crystal; space group; theory; C_abs/V of a small sphere in water (400–700 nm) [μm²/μm³]; C_abs/V of a small sphere in water (700–1350 nm) [μm²/μm³]
LaSn; Cmmm; DFT-r2SCAN; 14; 4.2
Ca3Ir4Al7; C2/m; DFT-r2SCAN; 18; 5.0
Sr6Ag5Ga; Immm; DFT-r2SCAN; 34; 10
Sr2Pt3Ga4Al; P-4m2; DFT-r2SCAN; 26; 5.4
Ni3Pt; I4/mmm; DFT-r2SCAN; 13; 3.3
La3CuAg2; Cmmm; DFT-r2SCAN; 25; 7.3
SrCo4Al8; I4/mmm; DFT-r2SCAN; 13; 5.7
YInGa2; P4/mmm; DFT-r2SCAN; 11; 3.5
HfTaMn; Imma; DFT-r2SCAN; 11; 3.9
Ca3Zn2Al4; C2/m; DFT-r2SCAN; 18; 3.2
Sr2Rh3IrGe4; P-4m2; DFT-r2SCAN; 16; 6.9
ZrPd4Zn2Ga; P4/mmm; DFT-r2SCAN; 15; 7.8
LaIr2Si; I41/amd; DFT-r2SCAN; 13; 3.9
Nb3PdC; Cmcm; DFT-r2SCAN; 14; 4.1
Ga2Al2Sn; P4/mbm; DFT-r2SCAN; 2.3; 0.57
Sc3Rh3Ga8; Immm; DFT-r2SCAN; 13; 5.2
BiSb2As; R3m; r²SCAN+rVV10; 7.1; 2.8
CaCo3Ge2; P6/mmm; DFT-r2SCAN; 19; 6.5
Zr2AuGa; P4/mmm; DFT-r2SCAN; 19; 6.2
ZrZn3; P63/mmc; DFT-r2SCAN; 16; 5.3
BaAu2Al; P63/mmc; DFT-r2SCAN; 35; 4.9
WGe2; I4/mmm; DFT-r2SCAN; 4.5; 0.79
Sr2Co2O5; Ima2; r²SCAN+U; 9.8; 4.4
Cu3Sb2; Ibam; DFT-r2SCAN; 17; 3.4
SrYPt2; P4/mmm; DFT-r2SCAN; 23; 8.0
Na6PtGe2; R-3m; DFT-r2SCAN; 13; 14
MgCuGa2; R3m; DFT-r2SCAN; 13; 4.2
MgNbNi2; Fm-3m; DFT-r2SCAN; 11; 6.2
In3Se; Cmmm; r²SCAN+rVV10; 13; 5.4
La4CSeS2; P2/m; r²SCAN+rVV10; 15; 20
MgHfPd; P4/nmm; DFT-r2SCAN; 14; 6.9
Ti4Pt5Al; P4/mmm; DFT-r2SCAN; 15; 5.1